C2H5* on PF3-precovered Mo(110), 3.6 PF3 nm⁻², supercell area of 1.12 nm²
functional: rev-vdW-DF2
shortest bond from adsorbate C to surface Mo: 2.25 Å
shortest bond from adsorbate H to surface Mo: 2.03 Å
longest C-H bond length within the adsorbate: 1.17 Å
C-C bond length within the adsorbate: 1.52 Å